Simulation summary

| compound | space group | system | theory | remark | highest zone-center phonon [cm⁻¹] |
|---|---|---|---|---|---|
| HgSc4As4Se | R3m | - | r²SCAN | without LO-TO splitting | 304 |
| CaAgSeI | R-3m, rhombohedral | same cell size and shape as CaAgTeI | rVV10 | without LO-TO splitting | 203 |